Computed values

| Formula | Symmetry | Case | Method | Result |
|---|---|---|---|---|
| tetragonal MnCoGa2 | No. 139 | neutral Mn-on-Co antisite (Mn_Co), 32-atom supercell | PBEsol | average outward breathing displacement of the defect's nearest neighbours 0.004 Å; maximum host-atom displacement 0.031 Å |
| cubic InCo | No. 221 | (110) facet, 4.3 Å slab | PBEsol | specific surface energy 1.31 J/m^2 |